## orthorhombic Ca$_{2}$SrP$_{2}$ (Pnma, No. 62)
r²SCAN+rVV10 results
energy of formation: -1.3 eV/atom

## hexagonal Mg$_{16}$Sr$_{3}$ (21$\bar{3}$1) (P6$_{3}$/mmc, No. 194)
r2SCAN meta-GGA results
surface energy: 0.8 J/m2